{"compound": "HfPdSi (10-10) surface", "space_group": "P-62m", "system": "film thickness 18.9 Å", "method": "r2SCAN+rVV10+SOC", "DOS within ~0.2 eV of E_F [states/eV per atom]": 0.316}
{"compound": "ZrAg₅ (110) surface", "space_group": "P4/mmm", "system": "film thickness 6.2 Å", "method": "PBEsol", "DOS within ~0.2 eV of E_F [states/eV per atom]": 0.532}
{"compound": "half-Heusler MgPdSb", "space_group": "F-43m", "system": "(110) surface, 15.5 Å film", "method": "r2SCAN", "remark": "doubtful", "DOS within ~0.2 eV of E_F [states/eV per atom]": 0.411}
{"compound": "Ta₅Mo₄ (110) surface", "space_group": "I4/mmm", "system": "film thickness 13.6 Å", "method": "r2SCAN+SOC", "DOS within ~0.2 eV of E_F [states/eV per atom]": 0.773}
{"compound": "ZrAgAl", "system": "film, in (001) orientation,, ≈11-Å-thick layer with the outermost Ag substituted by Cu, indices in the ordered crystal's lattice basis", "method": "GAM", "DOS within ~0.2 eV of E_F [states/eV per atom]": 0.585}
{"compound": "Au₃GaSn", "space_group": "P2₁/m", "method": "r2SCAN+SOC", "DOS within ~0.2 eV of E_F [states/eV per atom]": 0.333}
{"compound": "WPtNi (100) surface", "space_group": "I4mm", "system": "film thickness 5.4 Å", "method": "vdW-DF3-opt2", "DOS within ~0.2 eV of E_F [states/eV per atom]": 1.219}
{"compound": "WCo5Al4", "space_group": "P4/mmm", "method": "PBEsol", "DOS within ~0.2 eV of E_F [states/eV per atom]": 0.474}
{"compound": "Y₆MnSn₂", "system": "film, in (10-10) orientation,, ≈14-Å-thick layer with the outermost Sn substituted by Pb, indices in the ordered crystal's lattice basis", "method": "r2SCAN", "DOS within ~0.2 eV of E_F [states/eV per atom]": 0.679, "spin polarization around the Fermi energy [%]": 33.50, "maximum site-projected spin moment [μB]": 3.501}
{"compound": "RhIn₂ (101) surface", "space_group": "I4/mcm", "system": "film thickness 10.7 Å", "method": "HSE06", "remark": "doubtful", "DOS within ~0.2 eV of E_F [states/eV per atom]": 0.303}
{"compound": "Sc4PdIn3", "space_group": "P4/mmm", "system": "(110) surface, 11.6 Å film", "method": "r2SCAN+D3(BJ)", "DOS within ~0.2 eV of E_F [states/eV per atom]": 0.706}
{"compound": "HfTi₂Si₂ (100) surface", "space_group": "P4/mbm", "system": "film thickness 3.4 Å", "method": "r2SCAN+SOC", "DOS within ~0.2 eV of E_F [states/eV per atom]": 1.323}